Computed values

MS2 gives the (010) facet of SrSnS2 (strontium tin sulfide) [Cm] (5.9 Å thick) (remark: doubtful: it includes the strain energy of another functional's geometry) a surface formation energy of 0.23 J/m^2.

PBEsol predicts that the (010) facet of ScAuSnS2Se [Cmcm] (21.0 Å thick) has a surface formation energy of 0.32 J/m^2.

r2SCAN+D3(BJ) predicts that the (100) surface of YSc2N3 [Cmcm] (17.1 Å film) has a surface formation energy of 1.90 J/m^2.

r2SCAN predicts that the (001) facet of Sc2TiMnSi2 (scandium titanium manganese silicide) [P-4m2] (7.0 Å thick) (remark: doubtful) has a surface formation energy of 1.14 J/m^2.

WC gives the (110) surface of CsPdCl3 [Ibam] (8.3 Å film) (remark: doubtful: it includes the strain energy of another functional's geometry) a surface formation energy of 0.13 J/m^2.

MACE-MPA-0 (machine-learned potential) predicts that the (010) surface of AgCuAl [P21/m] (11.0 Å film) has a surface formation energy of 0.84 J/m^2.

PBEsol predicts that the (110) facet of Mg-V-Co compound MgVCo2 [P4/mmm] (4.0 Å thick) has a surface formation energy of 1.96 J/m^2.

mBEEF gives the (100) facet of Rb2HgGeSe4 [I-4] (11.6 Å thick) (remark: doubtful: it includes the strain energy of another functional's geometry) a surface formation energy of 0.16 J/m^2.

HSE06 gives the (001) surface of Ti5Nb2 [C2/c] (10.7 Å film) (remark: doubtful: it includes the strain energy of another functional's geometry) a surface formation energy of 2.27 J/m^2.

r2SCAN gives the (100) facet of paratellurite (tellurium dioxide) (9.7 Å thick) a surface formation energy of 0.46 J/m^2.

HSE06 gives the (100) facet of Ni-Cu-Al compound Ni3CuAl2 [Cmmm] (5.2 Å thick) (remark: doubtful: it includes the strain energy of another functional's geometry) a surface formation energy of 2.12 J/m^2.

PBEsol gives the (001) facet of CaRhP (calcium rhodium phosphide) [P213] (12.3 Å thick) a surface formation energy of 1.43 J/m^2.

r2SCAN+rVV10 gives the (100) facet of Cd2HgTe3 (cadmium mercury telluride) [Pmn21] (4.6 Å thick) a surface formation energy of 0.29 J/m^2.

BEEF-vdW gives the (001) facet of Ni-Au-Zn compound Ni6AuZn5 [P2/m] (6.2 Å thick) (remark: doubtful: it includes the strain energy of another functional's geometry) a surface formation energy of 1.48 J/m^2.

MACE-MPA-0 (machine-learned potential) gives the (001) facet of Ca-Ni-Ga compound CaNiGa2 [Cmcm] (13.8 Å thick) a surface formation energy of 1.10 J/m^2.

r2SCAN gives the (100) surface of Cd4HgS4Te [Imm2] (8.5 Å film) a surface formation energy of 0.34 J/m^2.

PET-OMAD-S (machine-learned potential) predicts that the (11-20) facet of Sr-Ca-Zn-Ga compound SrCa2Zn2Ga2 [R-3m] (11.2 Å thick) has a surface formation energy of 0.80 J/m^2.

PET-OMat-S (machine-learned potential) predicts that the (110) facet of Rh-Ni-Zn compound RhNiZn2 [Fm-3m] (4.1 Å thick) has a surface formation energy of 1.44 J/m^2.

PBEsol gives the (001) surface of HfPo [Fm-3m] (8.9 Å film) a surface formation energy of 0.34 J/m^2.

PBEsol gives the (010) facet of Sn3Si6C [Imm2] (3.9 Å thick) a surface formation energy of 0.81 J/m^2.

BLYP gives the (110) facet of Au-Cu-In compound AuCuIn [I4mm] (9.6 Å thick) (remark: doubtful: it includes the strain energy of another functional's geometry) a surface formation energy of -0.16 J/m^2.

r2SCAN gives the (010) facet of Cd2STe [Pmc21] (7.5 Å thick) a surface formation energy of 0.27 J/m^2.

PBEsol gives the (001) facet of tetragonal cesium pertechnetate (13.9 Å thick) a surface formation energy of 0.11 J/m^2.

vdW-DF-C09 predicts that the (100) surface of LaIrAuGa2 [P4/nmm] (4.3 Å film) (remark: doubtful: it includes the strain energy of another functional's geometry) has a surface formation energy of 1.41 J/m^2.